Computed values

(111)-oriented Heusler ScNi2Sn surface, outermost layer Sc, subsurface Ni and, on the other side, outermost layer Ni, subsurface Sn
functional: DFT (r2SCAN)
mean specific surface energy: 1.60 J m-2
average isotropic surface stress (positive = tensile): 2.2 N/m

HfZrO4 (I41/a), (114) surface, ending in half a plane of O over half a plane of O and HfZr
functional: DFT (r2SCAN)
surface relaxation Δz of the outer O atoms (relative to the slab center, outward positive): 0.11 angstrom

(110)-oriented half-Heusler ThPtSn surface, outermost layer ThPtSn, subsurface ThPtSn, from the bulk band edges
functional: hybrid DFT (HSE06)
EA: 3.00 eV

(0001)-oriented rhombohedral Sr6Ga5N surface (No. 167), outermost layer half a plane of Ga, subsurface 3 Sr
functional: DFT (r2SCAN)
electron work function: 3.92 eV